## silicon on the Al sublattice at the Σ3 (112)[1-10] symmetric tilt grain boundary in NiAl with the CsCl structure, solute coverage of 1.24 nm⁻²
r²SCAN results
remark: not checked against measurements
segregation energy relative to the equivalent site in bulk NiAl (negative if bound), most stable site: -0.09 eV